Simulation summary

| Crystal | Symmetry | Case | Theory | Calculated VBM–CBM gap [eV] | observed |
|---|---|---|---|---|---|
| Na$_2$LiRhCl$_6$ | #146 | ε = +1.6% along [0001], all other strain components zero | optB88-vdW | 1.94 | - |
| Mg2LaHgP3 | P63/mmc | +2.4% uniaxial strain along [11-20], other dimensions held | HSE06 | 0.45 | - |
| Na$_2$Pb$_2$S$_3$ | #12 | uniaxial [001] strain of +1.5% | HSE06 | 1.92 | - |
| ScWN$_3$ | #11 | - | HSE06 | 2.07 | - |
| RuRhGaGe | #216 | - | HSE12s | 0.00 | - |
| Ta3Mn3Ir3AlTl2 | Imm2 | - | r2SCAN+rVV10 | 0.28 | - |
| CoNi | #221 | - | HSE06 | 0.00 | - |
| ordered Mg$_{0.5}$Zn$_{0.5}$Sc | #99 | - | HSE06 | 0.00 | - |
| ZrPtPdZn | #44 | constrained to the ZrPtNiZn lattice | HSE06 | 0.00 | - |
| Cd$_2$BN$_2$Cl | #15 | - | optB88-vdW | 1.42 | - |
| Cl | Cmce | - | HSE06+D3 | 4.36 | - |
| Ag2ZnSiS4 | Pmn21 | +2% biaxial strain in the (001) plane, other dimensions held | HSE06 | 2.47 | unstrained Ag2ZnSiS4 (Pc): optical gap = 3.28 eV |
| NaHf$_2$N$_3$ | #164 | ε$_{biax}$ = +1% in the (0001) plane | M06 | 3.82 | - |
| InGaAl2N4 | P-42m | +1.6% biaxial strain in the (110) plane | MN15 | 4.56 | - |
| ZnGePAs | #8 | - | HSE06 | 0.00 | - |
| Ti$_2$Ru$_3$IrAl$_2$ | #123 | - | HSE06 | 0.00 | - |